First-principles data

r2SCAN run on V2MnIr2CuGa2 in P-4m2, no. 115, Ir-193 Mossbauer data finished: mean isomer shift against Ir metal = 0.80 mm/s
r2SCAN run on Sc6Ir5Cu in Immm, 193Ir Mössbauer spectrum finished: mean isomer shift against Ir metal = 1.42 mm/s
r2SCAN run on La2Ir4CuP3 in P-4m2, no. 115, Ir-193 Mossbauer data finished: mean isomer shift against Ir metal = -0.12 mm/s
r2SCAN run on VRuIr2 in Ama2, no. 40, Ir-193 Mossbauer data finished: mean isomer shift against Ir metal = 1.00 mm/s
r2SCAN run on Y6Ni2Ir in Immm, no. 71, Ir-193 Mossbauer data finished: mean isomer shift against Ir metal = 1.65 mm/s
r2SCAN run on Hf2CoIr2CuGa2 in P-4m2, 193Ir Mössbauer spectrum finished: mean isomer shift against Ir metal = 0.95 mm/s
r2SCAN run on Y2ZrIr4Ge3 in P-4m2, no. 115, Ir-193 Mossbauer data finished: mean isomer shift against Ir metal = 0.39 mm/s
r2SCAN run on Hf2Ir3In2 in R-3m, no. 166, Ir-193 Mossbauer data finished: mean isomer shift against Ir metal = 0.38 mm/s
r2SCAN run on Y2Ir5P2 in P4/mmm, no. 123, Ir-193 Mossbauer data finished: mean isomer shift against Ir metal = -0.12 mm/s
r2SCAN run on YIr3Si2 in Imma, no. 74, Ir-193 Mossbauer data finished: mean isomer shift against Ir metal = -0.32 mm/s
r2SCAN run on Ir2Ga in C2/m, no. 12, Ir-193 Mossbauer data finished: mean isomer shift against Ir metal = -0.41 mm/s
r2SCAN run on Ti2FeIr2AgAl2 in P-4m2, no. 115, Ir-193 Mossbauer data finished: mean isomer shift against Ir metal = 1.13 mm/s
r2SCAN run on MnIr2 in Cm, 193Ir Mössbauer spectrum finished: mean isomer shift against Ir metal = 0.36 mm/s
r2SCAN run on Y2Ir5Ga4 in Fmmm, no. 69, Ir-193 Mossbauer data finished: mean isomer shift against Ir metal = -0.07 mm/s
r2SCAN run on FeCo4Ir15 in P4/mmm, 193Ir Mössbauer spectrum finished: mean isomer shift against Ir metal = 0.41 mm/s
r2SCAN run on HfNbIr6 in P4/mmm, no. 123, Ir-193 Mossbauer data finished: mean isomer shift against Ir metal = 0.57 mm/s
r2SCAN run on Nb2RhIrGe2 in Pm, 193Ir Mössbauer spectrum finished: mean isomer shift against Ir metal = 1.30 mm/s
r2SCAN run on YIrSn in P-62m, no. 189, Ir-193 Mossbauer data finished: mean isomer shift against Ir metal = 0.65 mm/s
r2SCAN run on Sr2Ir2GaSn3 in Cm, no. 8, Ir-193 Mossbauer data finished: mean isomer shift against Ir metal = 0.07 mm/s
r2SCAN run on Ir4Zn5Ga in C2/m, no. 12, Ir-193 Mossbauer data finished: mean isomer shift against Ir metal = -1.15 mm/s
r2SCAN run on La2MgIr4Ga3 in P-4m2, no. 115, Ir-193 Mossbauer data finished: mean isomer shift against Ir metal = 0.67 mm/s
r2SCAN run on PdIr2S4 in Pnma, no. 62, Ir-193 Mossbauer data finished: mean isomer shift against Ir metal = -0.53 mm/s
r2SCAN run on Ir4AlB3 in Pmmm, 193Ir Mössbauer spectrum finished: mean isomer shift against Ir metal = -0.39 mm/s
r2SCAN run on BaIrO3 in R-3m, 193Ir Mössbauer spectrum finished: mean isomer shift against Ir metal = -1.06 mm/s